Within hybrid DFT (HSE06), Sn₂Ge₃Te₅ (space group C2/m) is found to have a theoretical band gap of 0.42 eV.